Simulation summary

MS2 gives Nb6Cr2Sn (space group Imm2) a near-Fermi-level density of states (DOS, window half-width ≈ 0.2 eV) of 0.989 states/eV per atom.
DFT-PBEsol gives Ta4NbMo5 (space group P4/mmm) (+0.75% shear strain between [100] and [001]) a near-Fermi-level density of states (DOS, window half-width ≈ 0.2 eV) of 0.637 states/eV per atom, an E(ε) − E(0) of 0.179 meV atom⁻¹ and a shear stress of 0.487 GPa.